Task: estimate the DFT (LDA) result for LiMgIrSn [F-43m].
Answer: volume per atom 16 Å3/atom